Calculated properties

* a free-standing (011) film of 8 cation layers cut from non-polar orthorhombic (Pbcn) HfO2, indexed on a 4.9 × 5.7 × 5.2 Å cell, with 2 H2O taken up on each face per 38 Å² cell: LDA on r²SCAN+rVV10 geometries (remark: not checked against measurements) energy relative to the bulk monoclinic (P21/c) phase and free H2O at 0 K 252.4 meV per cation, energy of the crystal that it was cut from relative to the bulk monoclinic (P21/c) phase 184.9 meV per cation
* amorphous ternary oxide containing indium and zinc in a mole ratio of 5 to 1, O atom (neighbours In at 2.07 Å (which has 5 O), In at 2.14 Å (5 O), In at 2.17 Å (6 O), In at 2.64 Å (6 O); 2.57 Å from the defect) at an O vacancy with one H 2.8 Å away (charge -1; as H on metal; the missing O was bonded to 3 In; the metals nearest to the vacant site are In at 1.5 Å, In at 1.9 Å, In at 2.3 Å, In at 2.8 Å and In at 3.4 Å): r²SCAN (remark: such values missed their lab check; a learned potential made the glass; metals trap two of the electrons, and in HSE06 such forms are almost never as stable as charge +1) quadrupole coupling C_Q of ¹⁷O 4.42 MHz, field-gradient asymmetry η 0.83
* BaTiO3 (perovskite, 8 f.u.) with 1 Ga-for-Ti and 1 Ta-for-Ti substitutions, space group Cm, lowest-energy configuration sampled, fully relaxed at zero pressure: r²SCAN+rVV10 (remark: not checked against measurements) effective coordination number of Ti 5.3, largest displacement of Ti from its ideal site 0.18 Å, mean bond length of Ta 1.992 Å, shortest bond of Ta 1.971 Å, effective coordination number of Ta 6, largest displacement of Ta from its ideal site 0.04 Å
* WOCl4* on N(CH3)2-precovered Si-terminated t-WSi2(112) (3.2 N(CH3)2 per nm²), periodic surface cell of 1.24 square nanometres: optB88-vdW//rev-vdW-DF2 (remark: the same calculation in rev-vdW-DF2 missed its lab check on clean surfaces; an adsorbed state may be short-lived) change in adsorption energy from the clean surface (positive if weaker) 0.03 eV
* α-cristobalite SiO2(101) slab bearing 4.9 single silanols (≡Si-OH) per square nanometer of surface, band of the bend of OH bonded to Si (mixed with the Si-O stretch of OH bonded to Si; motion of the slab's own bonds; the higher in wavenumber of 2 such; one mode per cell) at the reacting site after the step O-HfCl3* + H2O2 → O-HfCl2(OOH)* + HCl (earlier: HfCl4 binds at O-H and loses Cl as HCl), slab model with a cell area of 1.6 nm²: rev-vdW-DF2 (remark: not checked against measurements; the product may have lower forms) infrared intensity (per cell, field normal to the surface) 5.1 km/mol
* elementary step *Hf(NH3)Br2 → *Hf(HBr)(NH2)Br on the Hf/N-terminated (100) surface of HfN: RPBE//rev-vdW-DF2 (remark: this method puts whole depositions too far uphill) reaction energy (each species adsorbed separately) 1.50 eV
* 4H-SiC, substitutional Al impurity at the C site (AlC), 4H, h-site C, charge +4, 1 unpaired electron, Al relaxed away from the site like an interstitial beside a vacancy, defect density 1e20 cm⁻³, without free-carrier scattering, at 300 K in the relaxation-time approximation: HSE06 (partly with r²SCAN force constants) + T-matrix and Boltzmann transport (remark: the same calculation in r2SCAN missed its lab check on dopants that give free carriers; the defect's scattering is probably a little low; leaves out scattering by the defect's spin or reorientation; rough, as its electronic state depends on the k-points) phonon frequency (below which 50% of the heat is carried) 2.1 THz, phonon mean free path (below which 50% of the heat is carried) 1300 nm
* gaseous Si(NEtMe)(OMe)3, name: (ethylmethylamino)trimethoxysilane: binary-encounter-Bethe (BEB) theory on G0W0 levels//ωB97X-D3(BJ) (remark: not checked against measurements) electron energy at the peak of the ionization cross section 78 eV
* bare Rh(111), band of the symmetric Co-C stretch of CH bonded to two C and Co (one mode per cell) at the reacting site after the step CoCp(CO)2 → Co(C5H5)(CO)* + CO*, 1.0 nm² cell: rev-vdW-DF2 (remark: the product may have lower forms) mean length of the stretching bonds 2.069 Å
* the gas-phase protolysis NiCp(NO) + CH3OH → Ni(CH3O)(NO) + CpH: ωB97X-D3(BJ) H-C distance (new bond in the second product) 1.11 Å, H-C Mayer bond order (new bond in the second product) 0.92
* monoclinic (P21/c) ZrO2 with La on 3.12% of the cation sites, Sc on 3.12% of the cation sites and compensating vacancies on 1.56% of the O sites, stress-free, one quasi-random Zr30LaScO63 cell: GGA-PBEsol (remark: not checked against measurements) mean optical permittivity 5.26
* a Si dangling bond (backed by three N) with added H near the interface of Si3N4 on the polar faces of GaN, 5.1 Å into the amorphous Si3N4 from interface 2, the N face, (000-1), of GaN against Si3N4: HISS (remark: one site in one model; a lower structure may be missing; not checked against measurements) binding energy (positive if bound) relative to a free H atom (Fermi level at mid-gap of GaN) 4.10 eV, binding energy (positive if bound) relative to a free H atom (Fermi level at the CBM of GaN) 3.52 eV
* aqueous conversion of [Ti(NH2OH)(H2O)5]³⁺ (octahedral, doublet, ligand bound by 1 O on N, protonated at amine N) to [Ti(NH2OH)(H2O)6]³⁺ (capped trigonal prismatic, doublet, ligand bound by 1 O on N, protonated at amine N), balanced by liquid water; ligand, in any protonation state: hydroxylamine: LC-ωPBE-D3(BJ)/SMD//B3LYP-D4 with no outer waters (remark: not checked against measurements) standard Gibbs energy change at 25 °C 29.8 kJ/mol
* hydroxylated rutile SnO2(110), with 4.7 terminal OH and 4.7 bridging OH per nm², reaction O-Ga(NMe2)2* + H2O → O-Ga(NMe2)(OH)* + HNMe2 (co-reactant's ligand exchange; following O-H* + Ga(NMe2)3 → O-Ga(NMe2)2* + HNMe2; the grafted Ga is bonded to one O and one OH of the surface), 1.29 nm² cell: r²SCAN+rVV10 (remark: a structure isn't fully relaxed; charge probably enters the slab's conduction band, so it's sensitive to the k-mesh and method; sensitive to the slab's thickness; the reference surface relaxed to a lower form; the starting surface has a lower form; the surface rearranged as it relaxed) zero-point correction to the activation barrier (from the adsorbed state) -0.11 eV
* Zr substituted for one Ti atom 2.2 Å below the TiN(100) surface: rev-vdW-DF2 height of Zr above the clean surface's top atoms -2.17 Å, displacement of Zr from the lattice site 0.04 Å, distance from Zr to the nearest N 2.18 Å, distance from Zr to the nearest Ti 2.96 Å, Bader charge of Zr 1.84 e, largest displacement of a host atom 0.11 Å
* β-Si3N4(0001) surface with 6.0 NH2 and 6.0 NH groups per nm², O atom (in a molecule with no bond to the surface; bonded to C and Hf) of intact adsorbed Hf(MeCp)2Me(OMe), adsorbate coverage of 0.67 per nm²: r²SCAN on r²SCAN+rVV10 geometries Bader charge of O (ground state) -1.22 e, Bader charge of O (with the core hole, counting its charge) -0.71 e, adsorbate's gain of Bader electrons with the core hole (which overstates the charge transfer) 0.05